First-principles data

ordered AlP0.5Sb0.5 (P-4m2), Sn_Sb, 1 in 8; PBE+D3(BJ) (remark: doubtful); net spin magnetic moment per cell 0.218 μB; largest single-site spin moment (m_max) 0.066 μB
InTe, Cd substituting for In in a sheet, 1 in 18; DFT (PBE) (remark: doubtful: a missing or small moment may come from starting with too little spin, or none); net spin magnetic moment per cell 0.000 μB; largest single-site spin moment (m_max) 0.000 μB
lithium fluoride (I4/mmm), neutral H_i, under +0.5% of biaxial strain in the (001) plane, 32-atom cell; WC; net spin magnetic moment per cell 1 μB; largest single-site spin moment (m_max) 0.237 μB
InGa3S4 (P3m1), Cl substituting for S (site 3 of 4), 1 in 16; rev-vdW-DF2 (remark: doubtful: the moment doesn't fit the electron count, so bands are partly filled on this k-mesh); net spin magnetic moment per cell 0.556 μB; largest single-site spin moment (m_max) 0.069 μB
zinc orthosilicate (I-42d), Au_Zn, 1 in 8; mBJ; net spin magnetic moment per cell 1 μB; largest single-site spin moment (m_max) 0.545 μB
tantalum(V) oxide (Cmmm), As_O (site 3 of 3), 1 in 20; r2SCAN meta-GGA; net spin magnetic moment per cell 1 μB; largest single-site spin moment (m_max) 0.380 μB
GaAl3P3As (Pmm2), neutral V_Al (site 3 of 3), 32-atom cell; DFT-LDA (remark: doubtful: the cell, or its vacuum, may be too small for this result); net spin magnetic moment per cell 0.925 μB; largest single-site spin moment (m_max) 0.303 μB
ordered Zr0.5Ti0.5O2 (Pmn21), Nb_Ti, 1 in 4; DFT (PBE) (remark: doubtful); net spin magnetic moment per cell 0.185 μB; largest single-site spin moment (m_max) 0.055 μB